Crystal; Space group; Method; Energy of mixing from AlRu and AlCo in the Pm-3m structure [meV/atom]
Al₂CoRu; P4/mmm, No. 123; RPBE; -10.7